Calculated properties

CrZrCN [R3m], neutral Zr vacancy, 28-atom cell, from the pure elements; DFT-HSE06 (remark: not the ground state; doubtful: it includes the strain energy of another functional's geometry); formation enthalpy 8.4 eV
PtGaSi [No. 129], (100)-oriented surface, 10.2 Å film; HISS; work function Φ 4.8 eV
BaAu2SnSb [I-4m2], (100) surface, 7.1 Å film; DFT (LDA); work function Φ 3.8 eV
Y7Pd2S2 [Imm2], (010) surface, 22.3 Å film; DFT-r2SCAN; average nearest-neighbor distance 2.832 angstrom; slab thickness d between the centres of the outermost atoms 21.13 angstrom; minimum atomic pair distance r_min 2.730 angstrom
Fe₂Ni₃ [No. 12]; PBEsol+SOC; density of states N(E) averaged over approximately EF ± 0.4 eV 0.982 states/eV per atom; highest spin moment of any atom 2.663 μB; highest atom-resolved orbital moment mL in absolute value 0.054 μB
Mg₂Ir₂Al [No. 71], (010)-oriented surface, 5.6 Å film; DFT-PBEsol; surface energy 2.2 J/m²
CaO₂ [No. 15], yttrium incorporated on the calcium sublattice, 12.5% Y; DFT-PBEsol; calculated width of the largest electronic gap close to EF 1.490 eV; calculated HOMO-LUMO gap 0.000 eV
Ba₂CaMg₃ [No. 123], neutral boron at an interstitial site, 24-atom cell; DFT-PBEsol; displacement d_max of the most displaced host atom 0.473 angstrom
VMn3Te8, Cr substituting for Mn in a sheet, 1 in 9; r2SCAN+rVV10 (remark: doubtful); cell spin magnetic moment 30.8 μB
Sr₄Bi₂O [No. 11], neutral native bismuth interstitial, 28-atom cell; DFT-HSE06; displacement d_max of the most displaced host atom 1.034 angstrom
La₂MnNiO₆ [No. 14]; EV93; highest spin moment of any atom 2.888 μB [experimental value: La2MnNiO6 (double perovskite): ordered moment = 3 μB (ceramic, for Mn, neutron diffraction)]
In3Sb2 [P-3m1]; DFT-r2SCAN; density of states N(E) averaged over approximately EF ± 0.2 eV 0.335 states/eV per atom
Ni₃Pd₃C₂ [No. 5]; DFT-r2SCAN; volume per atom 11 Å³/atom
CaSb₂O₄ [No. 12], nanosheet, 2 layers; HSE06+D3(BJ); conduction-band effective mass 0.70 m_e
GeS₂ [No. 137]; HSE06+D3(BJ); calculated width of the largest electronic gap close to EF 2.372 eV; calculated HOMO-LUMO gap 2.372 eV [experimental value: GeS2 (phase not stated): band gap = 3.4 eV]
NaCl-type ThN, (001)-oriented surface, 10.2 Å film; DFT-HSE06; calculated E_gap 0.0 eV
In2GaSb3 [C2/m], Cd substituting for Ga, 1 in 4; DFT-PBEsol; substitution energy 0.1 eV
RaCa₂As₂ [No. 164], (112̄0)-oriented surface, 4.9 Å film; DFT-r2SCAN; conduction band minimum below the vacuum level 2.1 eV
Hf₂ZrSiC₄ [No. 156], neutral hafnium-site vacancy (site 2 of 2), 32-atom cell, from the pure elements; SevenNet-l3i5+D3(BJ) (machine-learned potential); formation enthalpy 7.5 eV
FeNi2W [P4/mmm]; PET-OMat-S (machine-learned potential); formation enthalpy 0.0 eV per atom
LaMnF₅ [No. 15], neutral fluorine-site vacancy (next to 1 Mn), 28-atom cell; PBEsol+DMFT (remark: not the ground state); max. long-lived d moment (PM state) 4.918 μB; largest unscreened (instantaneous) d-shell local moment 4.926 μB
ZrNbRuC [No. 187], tantalum incorporated on the niobium sublattice, 1 in 8; DFT-r2SCAN; a 3.143 angstrom; lattice constant c 13.65 angstrom; average distance from the impurity site to the 3 nearest atoms 2.180 angstrom; relative change in volume per atom -0.043 %
Y₃Ru₂Zn [No. 123], (110)-oriented surface, 7.2 Å film; DFT-PBEsol; work function Φ 3.8 eV
CsNaTlBi [No. 160], selenium incorporated on the bismuth sublattice, 1 in 8; DFT-r2SCAN; substitution energy -1.6 eV